Simulation summary

Calculations on an O atom (bonded to 1 In and 2 Zn at 1.87 to 2.02 Å) in a-InGaZnO4 at a low density of 5.24 g/cm³ (quenched sample no. 3, free of defects) with LAK on r²SCAN geometries (remark: such values missed their lab check; a learned potential made the glass) yield a quadrupole coupling C_Q of ¹⁷O of 4.78 MHz.